Task: estimate the r²SCAN result for Ge at the Σ9 symmetric tilt boundary with GB plane (114) and tilt axis [1-10] in bcc Mo (solute concentration at the boundary of 1 atom/0.84 nm²) (remark: not checked against measurements).
Answer: surface segregation energy from a substitutional site in bulk Mo, solute at its most stable site on either fracture surface (negative if bound) -2.38 eV